Computed values

Crystal	Space group	System	Method	Volume [Å³/atom]
strontium orthostannate (Sr2SnO4)	Cmce	-1% biaxial strain in the (100) plane	mBEEF	14.9